First-principles data

formula & symmetry & case & theory & calculated lowest direct band-gap energy E_dir [eV] \\
\hline
pyrochlore lutetium titanate & Fd-3m, #227 & uniaxial [001] strain of +0.5% & hybrid DFT (HSE06) & 4.341 \\